1. Sn2Ge3SiN8 [R3m], +1.5% uniaxial strain along [0001]: DFT (PBEsol) lowest zone-center optical phonon frequency (negative if imaginary) 117.2 1/cm, lattice thermal conductivity (κ$_{xx}$ + κ$_{yy}$ + κ$_{zz}$)/3 at 300 K 11.60 W/mK, lattice thermal conductivity perpendicular to the c axis at 300 K 12.16 W/mK, average κ$_{L}$ at 300 K (isotopically pure) 11.84 W/mK